formula & space group & method & remark & result & lab value \\
\hline
La$_4$PtGa & P2$_1$/m & r²SCAN & - & magnetization M 0.1 μB per atom & - \\
WN & Pnma & HSE & - & calculated band gap including spin-orbit coupling 0.00 eV & - \\
Ba$_4$AsPBr$_2$ & P2/m & r2SCAN+rVV10 & - & hole effective mass along b 1.6 mₑ; m$_h$* (6° from a*) 4.5 mₑ; hole band mass in a direction inclined at 6° to [001] 9.6 mₑ & - \\
C$_{12}$H$_{18}$Dy$_2$N$_2$NiO$_{20}$ & P$\bar{1}$ & HSE & 4f moments left out & largest magnitude of the magnetisation integrated over one Ni-centred atomic sphere 1.70 Bohr magnetons & - \\
Cs$_2$RbRuO$_4$ & C2 & r2SCAN shifted to the HSE06 gap & - & refractive index in the long-wavelength limit 1.87; electronic part of the relative permittivity (ε$_{el}$) 3.49; refractive index n (λ = 589 nm) 1.98; birefringence in the long-wavelength limit 0.108; birefringence Δn at 589 nm 0.160; energy at which direct absorption first reaches 1 per micrometre 2.48 eV & - \\
Ba$_6$Pd$_2$Au & C2/m & r2SCAN+rVV10 & - & modulus of rigidity 6.1 GPa; Young's modulus 15.8 GPa; Poisson's ratio 0.30; ρ 5.03 g/cc; K 12.3 GPa; universal anisotropy index A^U 0.75 & - \\
Pt3Cu3Zn2 & Pmmm & r²SCAN & - & 450 nm reflectance 58 %; 550 nm reflectance 59 %; 633 nm reflectance 62 %; 650 nm reflectance 63 % & - \\
NiSbAs & Pmn2$_1$ & r²SCAN & - & resistivity–mean free path product along the worst axis 19.0 ×10⁻¹⁶ Ω m² & - \\
Ba$_2$PoO & P4/nmm & r2SCAN shifted to the HSE06 gap+SOC & - & refractive index in the long-wavelength limit 2.35; electronic part of the relative permittivity (ε$_{el}$) 5.50; refractive index n (λ = 589 nm) 2.60; birefringence in the long-wavelength limit 0.099; birefringence Δn at 589 nm 0.225; energy at which direct absorption first reaches 1 per micrometre 1.97 eV & - \\
TiRuIrGa & F-43m & r2SCAN+SOC & - & r²SCAN energy gap with spin-orbit interaction 0.06 eV & - \\
BeSe & P4$_2$/mnm & r²SCAN & - & bulk elastic modulus 73 GPa & BeSe (zincblende, F-43m): bulk modulus = 92 GPa \\
C$_8$H$_{13}$N$_2$O$_5$P & Pc & HSE & - & calculated band-gap energy 4.4 eV & - \\
Na$_4$CdUO$_6$ & C2/m & r²SCAN & - & n(O 2p) per atom summed over filled states 4.9; occupied O 2p band center relative to the valence band maximum -1.72 eV & - \\
ScNi$_2$Si & P6$_3$/mmc & r²SCAN & - & Sc 3d partial density of states at the Fermi level per eV per Sc atom 0.60; Ni 3d partial density of states at the Fermi level per eV per Ni atom 0.30; Si 3p partial density of states at the Fermi level per eV per Si atom 0.38 & - \\
Ba2MgOsO6 & Fm-3m & r²SCAN & - & magnetic moment on the osmium atom 0.89 Bohr magnetons; magnetic moment on the oxygen atom 0.08 Bohr magnetons & - \\
LiPd$_6$Bi & P4/mmm & r²SCAN & - & DOS at E$_F$ with SOC 0.65 per eV per atom & - \\
FeNi9Sb2 & P4/mmm & r²SCAN & - & maximum spin moment within an atomic sphere 3.25 Bohr magnetons & - \\
BaPdAs & P$\bar{6}$m2 & r2SCAN+rVV10 & - & average QTAIM charge of Ba 1.31 e; average QTAIM charge of Pd -0.53 e; average QTAIM charge of As -0.78 e & - \\
Fe$_3$Co$_2$Ir$_3$ & Pmmm & r²SCAN & - & C$_{11}$ 383 GPa; C$_{12}$ 94.4 GPa; C$_{13}$ 214 GPa; C$_{22}$ 381 GPa; C$_{23}$ 235 GPa; C$_{33}$ 260 GPa & - \\
Cu(NH$_3$)Cl & I2$_1$3 & r2SCAN+rVV10 & - & n(Cl 3p) per atom summed over filled states 5.6; occupied Cl 3p band center relative to the valence band maximum -3.93 eV & - \\
Ca$_2$PdAl$_7$ & P$\bar{4}$m2 & r²SCAN & - & L* (CIELAB colour) 82; a* value 0.00; CIELAB b* (+ yellow, − blue) -2; C* 2 & - \\
MnNiPtAl & F$\bar{4}$3m & r²SCAN & - & absorptive part of the interband relative permittivity at 3 eV 8.9; absorptive part of the interband relative permittivity at 5 eV 6.6 & - \\
Fe13Si3 & Amm2 & r²SCAN & - & n(Fe 3d) per atom summed over filled states 6.8; band center ε_3d − E$_F$ of occupied Fe states -2.60 eV; n(Si 3p) per atom summed over filled states 3.1; band center ε_3p − E$_F$ of occupied Si states -4.77 eV & - \\
Cs$_3$GdO$_3$ & C2/m & r2SCAN+rVV10 & - & calculated band-gap energy 2.5 eV & - \\